Calculated properties

Compound & Symmetry & System & Functional & Remark & Result \\
\hline
MoMnIr$_{2}$ & P4/mmm, no. 123 & - & PBEsol+DMFT & - & largest long-lived d-shell local moment in the paramagnetic state 1.157 μB; maximum short-time (τ = 0) d-shell moment 2.313 μB \\
Ta2Nb5 & R-3m & (10-11) surface, 7.9 Å film & PBEsol+DMFT & - & largest long-lived d-shell local moment in the paramagnetic state 0.275 μB; maximum short-time (τ = 0) d-shell moment 1.812 μB; QP mass enhancement 1.115 \\
palmierite-type strontium orthovanadate & - & indium substitutional on strontium (In$_\text{Sr}$) (10-fold site), 1 out of 6 & r2SCAN & - & lattice parameter a 5.615 Å; unit cell dimension c 19.85 Å; mean dopant-site bond length (CN = 10) 2.705 Å; change in cell volume per atom -1.124 % \\
AgIn$_{5}$ & - & slab cut parallel to the (110) plane, ca. 9 Å thick, outermost indium exchanged for cadmium & HSE06 & - & WF 4.00 eV \\
CaAl$_{2}$S$_{2}$Se$_{2}$ & Cccm, no. 66 & neutral vacant selenium site (Va$_\text{Se}$), 56-atom cell, chemical potentials of the pure elements & PBEsol & - & formation energy 3.18 eV \\
Zn$_{5}$SSe$_{2}$Te$_{2}$ & Cm, no. 8 & - & r2SCAN & - & lattice parameter a 13.56 Å; b-axis lattice constant 4.103 Å; unit cell dimension c 10.03 Å \\
Sc$_{4}$Co$_{3}$Ga & P4/mmm, no. 123 & - & PBEsol & - & lattice parameter a 3.114 Å; unit cell dimension c 12.77 Å \\
W$_{2}$Mo$_{3}$S$_{2}$Se$_{8}$ & Cm, no. 8 & freestanding sheet, 1-layer & rVV10 & - & ΔH$_{f}$ -0.53 eV per atom \\
orthorhombic gallium sesquiselenide & Imm2, no. 44 & neutral vacant selenium site (Va$_\text{Se}$) (3-fold site), Se-rich limit, 45-atom supercell & HSE06 & doubtful: it includes the strain energy of another functional's geometry & formation energy 3.17 eV \\
Y3Ag2Al7 & R-3m & - & MS-PBEl & doubtful: it includes the strain energy of another functional's geometry & ΔH$_{f}$ -0.52 eV per atom \\
(100) Ti$_{2}$TaW$_{2}$Mo$_{4}$ surface & C2/m, no. 12 & d$_{slab}$ = 6.4 Å & PBEsol & - & electronic DOS in a window of about ±0.2 eV centered on the Fermi energy 1.034 states/eV per atom \\
MgAg$_{6}$Al & P4/mmm, no. 123 & neutral magnesium antisite on the aluminum site (Mg$_\text{Al}$), 32-atom host supercell & PBEsol & - & electronic DOS in a window of about ±0.4 eV centered on the Fermi energy 0.285 states/eV per atom \\
InGaSe2 & Pmm2 & sheet, 1 layer & HISS & - & theoretical VBM–CBM gap 2.81 eV \\
Rb$_{2}$AgCrCl$_{6}$ & Fm$\bar{3}$m, no. 225 & neutral vacant silver site (Va$_\text{Ag}$), 40-atom cell, chemical potentials of the pure elements & r2SCAN & - & formation energy 1.43 eV \\
Y$_{5}$Bi$_{4}$S & I4/m, no. 87 & neutral vacant bismuth site (Va$_\text{Bi}$), 30-atom host supercell & r2SCAN & - & average nearest-neighbor outward relaxation at the defect site -0.007 Å; displacement d$_{max}$ of the most displaced host atom 0.184 Å \\
Nb2Pd3 & Fmmm & - & r2SCAN & - & electronic DOS in a window of about ±0.4 eV centered on the Fermi energy 0.707 states/eV per atom \\